Computed values

α-quartz SiO2 in P3221, Hf on Si's site next to interstitial Na, net spin 1 μB at charge 0 and 0 μB at charge -1 | HSE06 (remark: one charge is never the lowest (negative U)) | ΔQ (0/-1) 15.96 amu^½ Å | peak atomic displacement for the 0/-1 charge-state pair 1.47 Å
amorphous In-Ga-Zn oxide (In:Ga:Zn = 1:4:1), O atom (neighbours Ga at 1.83 Å (which has 4 O), Ga at 1.96 Å (4 O), Zn at 1.98 Å (4 O); 2.56 Å from the defect) at an O vacancy holding one H (charge +1; as H on metal; the missing O was bonded to 2 Ga and 1 Zn; nearest metals Zn at 1.6 Å, Ga at 1.7 Å, Ga at 3.1 Å, Ga at 3.1 Å and Ga at 3.3 Å) | r2SCAN (remark: not checked against measurements; a learned potential made the glass; without the cell's charged background, about 0.2 eV higher per unit of positive charge; with the core hole its sign may differ) | initial-state O 1s core-level binding energy shift relative to the O average in the defect-free film -0.40 eV | ΔE$_B$(O 1s, initial state) with respect to the same site in the defect-free cell -0.77 eV
hexagonal Ti$_5$Si$_3$ in P6$_3$/mcm, #193, Os replacing Ti, most stable of the symmetry-inequivalent sites, chemical-potential limits from the pure elements or the onset of spontaneous vacancies, other compounds neglected | RPBE on r²SCAN geometries (remark: not checked against measurements) | defect formation energy of dissolved Os, Ti-rich chemical potentials, bulk Os reference 0.24 eV | defect formation energy of dissolved Os, Si-rich chemical potentials, bulk Os reference -0.96 eV
beta-Si$_3$N$_4$, Al replacing Si paired with a Si antisite on the N site, 3-fold Si-coordinated N site, mean distance 1.73 Å, total magnetic moment 1 μB for q = +3 and 0 μB for q = +2, metastable configuration for q = +2 | DD-r²SCAN + one-dimensional multiphonon theory with HSE06 coupling (remark: one charge is never the lowest (negative U); the repulsion is overstated; such values missed their lab check badly, and real capture can be far faster) | direct MPE hole capture cross section at 300 K (initial charge +2) 2.8e-22 cm²
cubic SrTiO3 (Pm-3m) with H on 4.17% of the O sites (2.1×10²¹ cm⁻³), periodic array of neutral dopants, at the undoped r2SCAN lattice, no spin-orbit coupling | HSE06 on r²SCAN geometries (remark: not checked against measurements) | E$_F$ relative to the CB edge (undoped host, equal number of excess electrons, jellium countercharge) 0.262 eV
amorphous Ta$_2$O$_5$ with 4.7 OH groups/nm², surface O atom (bonded to H and Ta, and to Hf of the adsorbate; level with the adsorbate-free surface's top heavy atom) beside reacted Hf(NMe2)4 (turned into C8H26HfN4 (with H2 from the slab, on O)), surface coverage 0.79 nm⁻² | r²SCAN on r²SCAN+rVV10 geometries (remark: one small patch, and a learned potential made the glass; the surface is metastable, as it has a lower form; other products may be lower) | Bader effective charge of oxygen in the ground state -1.29 e | Bader charge of O with the core hole (hole charge included) -0.85 e
α-Al$_2$O$_3$, Ir interstitial, charge +2, spin 1/2, about Ci symmetry, nucleus: Al with 6 O at 1.81 to 1.99 Å, 3.75 Å from the atom with the most spin, mean of 2 alike | DD-PBE0 on HSE06 geometries | ²⁷Al quadrupolar coupling constant -4.97 MHz | local spin population from Voronoi analysis 0.004 electrons
wet-etch cleavage of the B–N linkage in B(NH$_2$)(OH)–NHB(NH$_2$)$_2$ by H$_3$PO$_4$ in aqueous solution, a cluster model for boron nitride, with 3 extra explicit water molecules and 1 M etchant, via an associative route | PBE0-D3(BJ)/SMD//B3LYP-D4 (remark: this method missed its lab check) | ΔG of the reactant complex vs. separated reactants (25 °C) -6.1 kJ/mol | Gibbs free energy difference ΔG at 25 °C of transition state 1 (B-O formation accompanied by H transfer) with respect to the sum of the isolated reactants 19.2 kJ/mol | relative Gibbs energy of intermediate 1 (adduct, 25 °C, separated reactants = 0) -31.5 kJ/mol | TS2 free energy vs. free reactants (2 H transfers, 25 °C) -12.9 kJ/mol | G$_{rel}$ of intermediate 2 (adduct, 25 °C, reference: reactants at infinite separation) -44.3 kJ/mol | G$_{rel}$ of the 3rd TS (B-N bond-breaking step, T = 25 °C, zero at isolated reactants) 1.8 kJ/mol
β-Ga$_2$O$_3$, clean (010) surface, ordered monolayer of the thiol C8H18S (R-SH → RS* + H*, R = octyl, H* on a surface anion), coverage 1.46 molecules nm⁻², 1 per surface cell | BEEF-vdW on rev-vdW-DF2 geometries (remark: this kind of calculation missed its lab check; such changes were mostly too negative) | vacuum level shift ΔE$_{vac}$ on coating, excluding band bending -1.29 eV
transition state of the gas-phase protolysis Ir(hfac)(CO)2 + HI → IrI(CO)2 + Hhfac, singlet path, step 2 of 2; Hhfac: hexafluoroacetylacetone (enol), hfac: hexafluoroacetylacetonate | ωB97X-D3(BJ) | Ir-O internuclear distance for the bond broken in going from reactants to products 2.02 Å | Mayer bond order for the iridium–oxygen bond that undergoes cleavage in the reaction 0.50 | H-I internuclear distance for the bond broken in going from reactants to products 3.12 Å | Mayer bond order for the hydrogen–iodine bond that undergoes cleavage in the reaction 0.05 | Ir-I internuclear distance for the bond formed in going from reactants to products 2.59 Å | Ir-I MBO (bond formed on reaction) 0.83
gaseous MoCl5(NMe3), name: pentachloro(trimethylamine)molybdenum | G0W0@ωB97X-D3(BJ)//ωB97X-D3(BJ) (remark: not checked against measurements) | IE of occupied level 25, numbered from the top with degenerate levels merged 25.2 eV | IE of occupied level 26, numbered from the top with degenerate levels merged 29.8 eV
amorphous oxide of In and Zn in the atomic ratio 1:5, O atom (bonded to 4 Zn; 2.70 Å from the defect) at interstitial H (charge -1; as H on metal; nearest metals Zn at 1.7 Å, Zn at 1.7 Å, Zn at 1.9 Å, Zn at 3.1 Å and Zn at 3.2 Å) | r2SCAN (remark: such values missed their lab check; a learned potential made the glass; usually not the lowest form at this charge; the sign means little, as η is near 1) | oxygen-17 quadrupolar coupling C_Q 2.42 MHz | EFG asymmetry parameter η 0.98
amorphous oxide of In and Ga in the atomic ratio 2:1, O atom (bonded to 4 In at 2.11 to 2.43 Å), sample 7, generated by quenching, no defect introduced | r2SCAN (remark: such values missed their lab check; a learned potential made the glass) | oxygen-17 quadrupolar coupling C_Q 2.83 MHz | EFG asymmetry parameter η 0.54
joint attack of HF and H$_3$O⁺ in water cleaving the Si-O bond in Si(CH$_2$Cl)(CH$_3$)$_2$-OSiH$_3$, a cluster representing a silylated oxide or low-k film, 3 additional explicit water molecules, 1 M preassociated etchant, direct pathway without adduct formation | LC-ωPBE-D3(BJ)/SMD//B3LYP-D4 (remark: this method missed its lab check) | Gibbs free energy barrier at 25 °C (largest rise from the reactants or any preceding minimum) 85.9 kJ/mol | log10 of the Eyring rate constant per bond (s⁻¹) at 25 °C and 1 M preassociated etchant -2.3
Ge at the Σ13 (510)[001] symmetric tilt grain boundary in bcc Mo, one solute atom per 0.76 nm² | RPBE (remark: only its sign in r2SCAN was checked against measurements) | Rice-Wang strengthening energy per solute atom (positive = strengthening, negative = embrittling), solute left at its as-cleaved site -1.18 eV
Zn$_2$SnO$_4$ (P$_{4122}$) with 6.25% of the O sites occupied by H (3.1×10²¹ cm⁻³), neutral charge state, periodic dopant images, 3 Zn and 1 Sn nearest neighbours, cell held at the pristine r2SCAN lattice, site symmetry 1, SOC neglected | HSE06 on r²SCAN geometries (remark: not checked against measurements; its carriers are neither clearly free nor bound) | shift of the lowest VBM sublevel (doped − undoped) -0.103 eV | weight of the lowest split VBM level in the spectral function 24 % | ΔE on doping of the 2nd-lowest split VBM level 0.029 eV | second-lowest-sublevel spectral weight of the split valence band edge E$_v$ 49 %
SiH$_3$CH$_3$(ads) → CH$_3$(ads) + SiH$_3$(ads) on the Si-terminated (10$\bar{1}$2) surface of TaSi$_2$ at a N(CH$_3$)$_2$ precoverage of 3.9 nm⁻², lateral cell area: 1.53 nm² | harmonic transition-state theory on RPBE//rev-vdW-DF2 (remark: an adsorbed state may be short-lived; the layer rearranges into a higher form than its reference, and a lower one may exist; only an estimate, as no saddle converged; the reactant is unbound in this method, so this means little) | log10(k$_1$/s⁻¹), forward step, T = 200 °C -25.6 | log10(k$_1$/s⁻¹), forward step, T = 300 °C -19.4 | log10(k$_1$/s⁻¹), forward step, T = 400 °C -15.0
ZnInGaO4 in R3m, Si on Ga's site, ordered model, charge +1, no free-carrier scattering, 1e20 defects/cm³ | r²SCAN + T-matrix and Boltzmann transport (remark: this method missed its lab check on dopants that give free carriers; the defect's scattering is probably a little low; the real, disordered material conducts heat much less well) | avg. phonon-defect scattering rate (ΔIFC only, f = 0.5 THz) 0.0025 ns⁻¹
tetragonal Nb$_4$N$_3$ in I4/mmm, #139, Zr diffusion via vacancies, occupying the Nb lattice site, associated with a missing Nb atom | r2SCAN (remark: this method missed its lab check) | diffusion activation energy at constant vacancy concentration 4.02 eV
InP(110) (clean surface), surface In atom (bonded to 3 P, and to N of the adsorbate; 0.3 Å below the adsorbate-free surface's top heavy atom) beside intact adsorbed SiMe2(NMe2)2, surface coverage 0.68 nm⁻² | PBEsol ΔSCF on r²SCAN+rVV10 geometries (remark: its lab check passed, but had no case like this) | indium 3d5/2 core-electron binding energy shift (ΔCEBE) from the same level in the substrate 0.03 eV
Si-site W at the symmetric tilt grain boundary with (114) boundary plane and [1$\bar{1}$0] tilt axis in C11b MoSi$_2$, one impurity atom per 0.81 nm² | r2SCAN (remark: not checked against measurements; the fracture surfaces are metastable; the host has moments that may be an artifact) | ΔW$_{sep}$ per solute atom (Rice-Wang), solute at the most stable site of either fracture surface, negative for embrittlement 0.52 eV | change in work of separation per unit area (solute at its most stable site on either fracture surface) 0.10 J m-2 | E(solute at its most stable site on either fracture surface) − E(solute substituted in bulk MoSi$_2$) -2.34 eV
product complex of the gas-phase ligand exchange Al(CH3CH(CH3)O)(CH3)2 + GeH4 → AlH(CH3)2 + GeH3OCH(CH3)2, S = 0 | ωB97X-D3(BJ) | Al-O internuclear distance for the bond broken in going from reactants to products 1.94 Å | Mayer bond order for the aluminum–oxygen bond that undergoes cleavage in the reaction 0.46 | Ge-H internuclear distance for the bond broken in going from reactants to products 2.57 Å | Mayer bond order for the germanium–hydrogen bond that undergoes cleavage in the reaction 0.11 | Al-H internuclear distance for the bond formed in going from reactants to products 1.63 Å | Al-H MBO (bond formed on reaction) 0.83
orthorhombic Si$_2$N$_2$O in Cmc2$_1$, #36, Al replacing Si paired with F replacing O, charge-state-specific ground-state geometry | HSE06 (remark: not checked against measurements) | Ω$_{rel}$ at q = 0 6.7 Å3 | strain derivative of the formation energy in charge state 0 under tensile biaxial strain in the (001) plane -78 meV/% | strain coefficient of the formation energy for uniaxial stress along [100], tension positive, charge state q = 0 -1 meV/%
zinc-blende GaAs, Hf replacing Ga, charge 0, spin 1/2, about D2 symmetry, nucleus: Ga with 4 As at 2.45 to 2.46 Å, 4.04 Å from the atom with the most spin, mean of 4 alike | DD-PBE0 on HSE06 geometries (remark: the isotropic part lacks core polarization) | A$_{iso}$(⁶⁹Ga) 113 MHz | b(⁶⁹Ga) (axial hf term, A∥ = a + 2b) 1.62 MHz